First-principles data

Ag8H (Fm-3m), without spin polarization by DFT (r2SCAN) => ρ_calc 10.15 g/cc, cohesive energy 2.73 eV per atom, DOS(EF) 0.249 per eV per atom
SrNi2(AsO4)2 (I41cd) by r²SCAN+U => E_form -1.83 eV per atom